First-principles data

r2SCAN+rVV10 run on otherwise H-terminated Si(110), band of the rock of CH3 bonded to Si (mixed with the wag of SiH2 bonded to C and Si; the higher in wavenumber of 2 such; 2 modes per cell) at the reacting site before the step SiH2CH3* → SiH* + CH4(g) (at two bonded surface atoms (Si-SiH2CH3 and Si-H)), cell covering 1.3 square nanometres finished: harmonic wavenumber of the band's lowest mode = 865 cm-1, harmonic wavenumber of the band's highest mode = 885 cm-1, harmonic wavenumber (as seen by a field normal to the surface) = 865 cm-1, harmonic wavenumber (as seen by a field parallel to the surface) = 874 cm-1
r2SCAN+rVV10 run on β-Si3N4(0001) (NH2: 6.0 nm⁻², NH: 6.0 nm⁻²), band of the twist of CH2 bonded to C and N (3 modes per cell) at the reacting site after the step N-H* + Hf(NEtMe)4 → N-Hf(NEtMe)3* + HNEtMe, cell covering 1.5 square nanometres (remark: such values missed their lab check in r2SCAN+rVV10; the product may have lower forms) finished: harmonic wavenumber of the band's lowest mode = 1292 cm-1, harmonic wavenumber of the band's highest mode = 1336 cm-1
r2SCAN+rVV10 run on Q³ α-cristobalite SiO2(101) surface (4.9 SiOH nm⁻²), band of the C-H stretch of CH bonded to two C and Ru (4 modes per cell) at the reacting site after the step O-H* + Ru(EtCp)(dmpd) → O-Ru(EtCp)* + Hdmpd (dmpd = 2,4-dimethylpentadienyl), cell covering 1.6 square nanometres (remark: such values missed their lab check in r2SCAN+rVV10; the product may have lower forms) finished: harmonic wavenumber of the band's lowest mode = 3190 cm-1, harmonic wavenumber of the band's highest mode = 3216 cm-1
r2SCAN+rVV10 run on a-Al2O3 terminated by OH at an areal density of 7.2 nm⁻², band of the antisymmetric deformation of CH3 bonded to Si (6 modes per cell) at the reacting site after the step O-H* + SiMe3(NMe2) → O-SiMe3* + HNMe2, cell covering 1.1 square nanometres (remark: such values missed their lab check in r2SCAN+rVV10; one small patch, and a learned potential made the glass; the product may have lower forms) finished: harmonic wavenumber of the band's lowest mode = 1431 cm-1, harmonic wavenumber of the band's highest mode = 1455 cm-1
r2SCAN+rVV10 run on Ge(100)-(2×1), with one OH and one H on each dimer, and every OH on the same side of the row, band of the antisymmetric C-H stretch of CH2 bonded to C and N (2 modes per cell) at the reacting site after the step O-H* + Hf(NEtMe)4 → O-Hf(NEtMe)3* + HNEtMe, 1.3 nm² cell (remark: the product may have lower forms) finished: harmonic wavenumber of the band's lowest mode = 2931 cm-1, harmonic wavenumber of the band's highest mode = 2939 cm-1
r2SCAN+rVV10 run on 4H-SiC(0001) with one Si–OH bond at every outermost Si atom, band of the antisymmetric deformation of CH3 bonded to Si (6 modes per cell) at the reacting site after the step O-H* + SiMe3(NMe2) → O-SiMe3* + HNMe2, cell covering 1.0 square nanometres (remark: an idealized termination; the product may have lower forms) finished: harmonic wavenumber of the band's lowest mode = 1427 cm-1, harmonic wavenumber of the band's highest mode = 1481 cm-1, harmonic wavenumber (as seen by a field normal to the surface) = 1467 cm-1, harmonic wavenumber (as seen by a field parallel to the surface) = 1455 cm-1